Computed values

* elementary step N<sub>2</sub>O* → NO* + N* on O-covered Ir(111) with 9.7 preadsorbed O atoms per nm², lateral cell area: 1.03 nm²: rev-vdW-DF2 (remark: not checked against measurements; the layer rearranges into a higher form than its reference, and a lower one may exist; the search may have missed a lower arrangement of the layer) energy of reaction with all species adsorbed separately 0.63 eV
* surface reaction CCHCHCHCCHCHC_ads → CHCHCHC_ads + CCHCHC_ads on Rh(111) with an O precoverage of 6.0 × 10¹⁴ atoms/cm², lateral cell area: 1.01 nm²: RPBE//rev-vdW-DF2 (remark: not checked against measurements; the layer rearranges into a higher form than its reference, and a lower one may exist) energy of reaction with all species adsorbed separately 0.30 eV
* reaction Ni(iPr-amd)2* → Ni(iPr-amd)* + iPr-amd* on Al-terminated NiAl(100), iPr-amd: N,N'-diisopropylacetamidinate: rev-vdW-DF2 (remark: this method puts whole depositions too far uphill; an adsorbed state has a lower form, perhaps behind a barrier) energy of reaction with all species adsorbed separately -5.87 eV
* low-cristobalite SiO<sub>2</sub>(101) carrying 4.9 NH<sub>2</sub> per 100 Å², reaction N-H* + MgCp2 → N-Mg(C5H5)* + CpH (first ligand exchange), lateral cell size 1.63 nm²: HSE06-D3(BJ)//r²SCAN+rVV10 with a ωB97M-V cluster correction (remark: not checked against measurements; the surface is metastable, as it has a lower form) reaction energy from separated reactants to separated products -0.31 eV, energy of the adsorbed products relative to the separated reactants, prior to desorption -0.59 eV, desorption energy E<sub>des</sub> of the gaseous product 0.27 eV